compound & space group & case & method & lowest optical phonon at the zone centre (negative if imaginary) [cm⁻¹] \\
\hline
Au2GeP2 & Cmcm & on the lattice of Au2PbP2 & PBE & -49.93 \\
rhombohedral Cu₂O (dicopper oxide) & R-3m, No. 166 & - & PET-OMAD-S (machine-learned potential) & 91.15 \\